Task: estimate the rev-vdW-DF2 result for H(ads) on TaSi₂(10-12) (Si termination, CH₃O precoverage 7.9 nm⁻²) (1.53 nm² cell) (remark: the surface itself rearranges; the layer rearranges into a lower form than its reference; the layer has a lower arrangement that the search missed; the search may have missed a lower arrangement of the layer; may include a further rebuilding of the surface).
Answer: net Bader charge of the adsorbate -0.52 e, ΔΦ_ads -0.04 eV and top harmonic vibrational frequency of the adsorbed species 1571 cm⁻¹

Q: What does rev-vdW-DF2 give for (CH₃)₂NNH₂ on PF₃-precovered Ru(0001) (2.9 PF₃/nm²) (1.02 nm² cell)?
A: The net Bader charge of the adsorbate is 0.28 e, the ΔΦ_ads is -1.05 eV and the top harmonic vibrational frequency of the adsorbed species is 3377 cm⁻¹.

Task: estimate the rev-vdW-DF2 result for AlCl₂ adsorbed on Al/Cu-terminated η2-CuAl (001) (b < c < a axis convention).
Answer: net Bader charge of the adsorbate -0.77 e, adsorbate-induced work function change, one adsorbate per 1.23 nm² 0.21 eV and top harmonic vibrational frequency of the adsorbed species 408 cm⁻¹

Q: What does rev-vdW-DF2 give for H* on Al/Rh-terminated RhAl(110) with 3.0 N(CH₃)₂* per nm² (1.01 nm² cell)?
A: The net Bader charge of the adsorbate is -0.20 e, the ΔΦ_ads is 0.03 eV and the top harmonic vibrational frequency of the adsorbed species is 1776 cm⁻¹.

Q: What does rev-vdW-DF2 give for CF₂C(O)O/Rh(100)?
A: The net Bader charge of the adsorbate is -0.84 e, the adsorbate-induced work function change, one adsorbate per 1.16 nm² is 0.29 eV and the top harmonic vibrational frequency of the adsorbed species is 1381 cm⁻¹.

Q: What does r2SCAN+rVV10 give for PH₃ on the clean (001) surface of tetragonal β-Mo₂N-type W₂N (coverage 0.68 per nm², intact) (remark: the surface is metastable, as it has a lower form; at best metastable, as a reacted form is lower in r2SCAN+rVV10)?
A: The net Bader charge of the adsorbate is -0.03 e and the change in work function on adsorption (ΔΦ) is -0.33 eV.

Q: What does rev-vdW-DF2 give for atomic I adsorbed on Si-terminated CoSi2(111) precovered with 6.3 CH2CHCH2 per nm² (1.12 nm² cell) (remark: the surface itself rearranges; the layer rearranges into a higher form than its reference, and a lower one may exist; the search may have missed a lower arrangement of the layer)?
A: The net Bader charge of the adsorbate is -0.41 e, the ΔΦ_ads is 0.30 eV and the top harmonic vibrational frequency of the adsorbed species is 117 cm⁻¹.

Q: What does r2SCAN+rVV10 give for trimethylchlorosilane adsorbed on clean NiO(100) (coverage 0.73 per nm², intact) (remark: no Hubbard U)?
A: The net Bader charge of the adsorbate is 0.03 e, the vacuum level shift ΔE_vac due to adsorption is -0.59 eV and the absolute Hirshfeld spin moment of the adsorbate is 0.04 μ_B.